First-principles data

## low-density amorphous InGaZnO4 (5.53 g/cm³), O atom (bonded to 1 In, 1 Ga and 1 Zn at 1.83 to 2.18 Å), defect-free quenched configuration #3
LAK on r2SCAN geometries results
remark: such values missed their lab check; a learned potential made the glass
¹⁷O NMR quadrupolar coupling parameter C_Q: 4.10 MHz